TiRh2Al [P4/mmm] by PET-MAD-S 1.6 (machine-learned potential) (remark: doubtful: it relaxed to a cell whose proportions differ from the given one's by over 8%) → shear modulus (Hill average) 47.40 GPa, Young's modulus (Hill average) 130.0 GPa, elastic constant C11 218.1 GPa, elastic constant C12 110.9 GPa, elastic constant C13 174.1 GPa, elastic constant C33 223.1 GPa
trigonal AsBi₂Ga₃ [P3m1, trigonal] by r2SCAN meta-GGA → density 6.735 g/cm³, mean distance to the nearest neighbour 2.600 Å, lattice constant a 4.334 Å, lattice constant c 10.64 Å, mean distance from the Bi site to its 4 nearest neighbours 2.705 Å
monoclinic LaTe₂ (lanthanum ditelluride) [P2₁/c, monoclinic] by HSE06 hybrid DFT (remark: doubtful: so small a gap may close between the k-points) → calculated band gap 0.1 eV
trigonal Mg₃Mn₃Se₄Te₂ [P3m1, trigonal], +3% biaxial strain in (0001), no Poisson relaxation by HSE06 hybrid DFT (remark: not the ground state) → magnetic moment 1.2 μB per atom